Calculations on Fe3PtC (Pm-3m) with DFT (r2SCAN) yield a net spin moment of 1.75 μB/atom.